Simulation summary

formula	space group	system	theory	result
VPt	P4/mmm	(101) surface, 6.6 Å film	HSE06	theoretical VBM–CBM gap 0.00 eV
W₃MoS₄Te₄	Cm, monoclinic	2D sheet, 2 layers	LDA	theoretical VBM–CBM gap 1.21 eV
Zr2TiCo3Cu6	Fmmm	-	BEEF-vdW	V/N 13.6 Å^3/atom
UPtAu₄	F4̄3m, cubic	-	PBEsol	lattice constant a 7.623 Å; mass per unit volume 18.31 g/cm3; average nearest-neighbour interatomic distance 2.846 Å; average distance from Pt to its 16 nearest neighbors 3.195 Å
UCuSb₂(101)	P4/nmm, tetragonal	11.7 Å film	PBEsol	average nearest-neighbour interatomic distance 2.811 Å; geometric slab thickness excluding atomic radii 10.83 Å; shortest interatomic distance d_min 2.539 Å
NiAs-type ScTe	P63/mmc	V substituting for Sc, 1 in 24	PET-OMat-S (machine-learned potential)	ΔE_sub 2.10 eV
Cs₄RuO₄	-	(010)-oriented slab, about 13 Å thick (on the ordered crystal's own axes)	AM05	ionization energy 2.37 eV
CaFeNiSi₂(100)	I4̄m2, tetragonal	5.8 Å film	r2SCAN	total magnetic moment per atom 0.45 μ_B/atom